Computed values

crystal, system, method, remark, bonded Cl–In distance [Å], Cl(adsorbate)-Ru(surface) bond distance [Å], z − z(top heavy atom of the adsorbate-free surface) [Å]
"Ru(0001), with a quarter layer of O in hcp hollows (2×2)", "Cl atom (bonded to In, and to Ru of the surface; one of 2 alike) of intact adsorbed InCl3, coverage 0.99 per nm²", r2SCAN+rVV10, "partly dissociated, with a bond stretched by over 18%; at best metastable, as a reacted form is lower", 2.80, 2.39, 1.2